DFT-LDA run on ordered Hf0.5Zr0.5S2 (space group P-3m1, #164), -0.8% isotropic strain within the (0001) plane finished: atomic volume = 21 Å³ per atom
GGA-PBEsol run on CdHgSTe (space group P3m1, #156), under uniaxial strain of +1.2% in the [0001] direction finished: strain energy = 0.732 meV/atom, uniaxial normal stress (compression negative) = 0.721 GPa
GGA-PBE run on ordered Hg0.5Zn0.5S (space group P3m1, #156), pressure: 3 GPa finished: electron effective mass m* = 0.07 mₑ
GGA-PBEsol run on CuMnSb (space group I-4m2), +0.75% biaxial strain in the (110) plane finished: lattice constant a = 4.236 Å, unit-cell parameter c = 5.983 Å, volumetric mass density = 7.431 g/cm3, average distance from each atom to its closest neighbor = 2.593 Å, minimum first-shell distance around Cu = 2.593 Å, longest Cu–neighbour distance in the first coordination sphere = 2.593 Å
BLYP run on ordered CuS0.5Se0.5 (space group P3m1, #156) finished: atomic volume = 20 Å³ per atom
r²SCAN+D3(BJ) run on Al2B2Sb3P (space group P-6m2, #187) (remark: doubtful: it relaxed to a cell whose proportions differ from the given one's by over 8%) finished: atomic volume = 22 Å³ per atom
GGA-PBEsol run on RbCuScN2 (space group P-4m2, #115), under uniaxial strain of +2% in the [100] direction finished: density of states within about 0.2 eV of the Fermi energy = 0.676 states/eV per atom, maximum atom-resolved spin moment = 0.002 μB, strain energy = 1.226 meV/atom, uniaxial normal stress (compression negative) = 1.281 GPa
GGA-PBEsol run on Sn2BiTaO6 (space group P4/mmm, #123) finished: volumetric mass density = 8.114 g/cm3, average distance from each atom to its closest neighbor = 2.215 Å, lattice constant a = 4.191 Å, unit-cell parameter c = 8.429 Å, mean distance between the tin site and the 12 closest atoms = 2.971 Å
GLLB-SC run on SrAl2ZrO6 (space group P4/mmm, #123) finished: theoretical minimum vertical band gap = 4.538 eV
GGA-PBE run on Pb3ZnSe4 (space group R-3m, #166) finished: formation energy = -0.5 eV/atom
GGA-PBEsol run on InAl5N6 (space group Cm, #8) finished: atomic volume = 11 Å³ per atom
GGA-PBE run on ordered Zr0.5Ti0.5O2 (space group I41/amd, #141), +1% isotropic strain within the (100) plane finished: unit-cell parameter c = 6.493 Å, volumetric mass density = 4.421 g/cm3, average distance from each atom to its closest neighbor = 1.867 Å, minimum first-shell distance around Ti = 1.813 Å, longest Ti–neighbour distance in the first coordination sphere = 1.823 Å, ε⊥ (normal to the (100) plane) = -0.804 %; vs lab value: unstrained Zr0.5Ti0.5O2 (orthorhombic, Pbcn): density 5.15 g/cm³ (theoretical density from unit cell)
GGA-PBEsol run on IrCo2Ga3 (space group P4/mmm, #123) finished: lattice constant a = 2.925 Å, unit-cell parameter c = 8.603 Å, volumetric mass density = 11.72 g/cm3, average distance from each atom to its closest neighbor = 2.493 Å, minimum first-shell distance around Ga = 2.469 Å, longest Ga–neighbour distance in the first coordination sphere = 3.154 Å
PET-OMAD-S (machine-learned potential) run on ordered AlP0.5As0.5 (space group P3m1, #156) finished: atomic volume = 22 Å³ per atom
EAM (force field) run on Fe2CoPd2Ni3 (space group C2/m, #12) finished: atomic volume = 12 Å³ per atom
PET-OMat-S (machine-learned potential) run on W3Ta4 (space group R3m, #160) finished: atomic volume = 18 Å³ per atom
GFN1-xTB (tight binding) run on WNbSSe3 (space group P3m1, #156) (remark: doubtful: it relaxed to a cell whose proportions differ from the given one's by over 8%) finished: density of states within about 0.2 eV of the Fermi energy = 0.805 states/eV per atom
DFT-LDA run on Ba2LaFe3O9 (space group P-3m1, #164), under uniaxial strain of -2% in the [11-20] direction finished: average Poisson strain = 0.526 %
GGA-PBEsol run on In3Ga2AsSb4 (space group R3m, #160), -2.4% isotropic strain within the (0001) plane finished: lattice constant a = 4.334 Å, unit-cell parameter c = 55.34 Å, volumetric mass density = 5.788 g/cm3, average distance from each atom to its closest neighbor = 2.662 Å, minimum first-shell distance around Ga = 2.593 Å, longest Ga–neighbour distance in the first coordination sphere = 2.651 Å
GGA-PBEsol run on Sn2Si4C3Ge3 (space group Cm, #8), +2.4% isotropic strain within the (010) plane finished: theoretical band gap Eg = 0.0 eV
GGA-PBE run on BiSbS3, freestanding sheet, in-plane strain: +6%, biaxial finished: average distance from each atom to its closest neighbor = 2.813 Å, distance between the outermost atomic planes = 6.141 Å, minimum first-shell distance around Sb = 2.749 Å, longest Sb–neighbour distance in the first coordination sphere = 2.989 Å
PBE+SOC run on TiMoN2 (space group P-3m1), on the lattice of ZrMoN2 finished: average Fermi velocity = 3.098 10⁵ m/s
GGA-PBEsol run on Ni4GeSi3 (space group R3), -3% biaxial strain in the (0001) plane finished: strain energy = 18.39 meV/atom, mean biaxial stress (tension positive) = -8.580 GPa
HSE06@PBE run on ordered PbS0.75Se0.25 (space group Cmmm, #65) finished: theoretical minimum vertical band gap = 0.566 eV